Simulation summary

AgAu₅Sn₄Sb₄ in P1̄, triclinic, pressure: 1 GPa by PBEsol -> volume per atom 23.5 Å^3/atom
C₂Cl₁₆Si₆ in P1̄, triclinic, pressure: 1.5 GPa by r²SCAN+D3(BJ)-ATM -> volume per atom 22.4 Å^3/atom